Calculated properties

Task: estimate the HSE06 result for the (100) surface of Pt7ZnSi2 (I4/mmm) (7.9 Å film) (remark: doubtful: it includes the strain energy of another functional's geometry).
Answer: surface energy σ 1.86 J m⁻²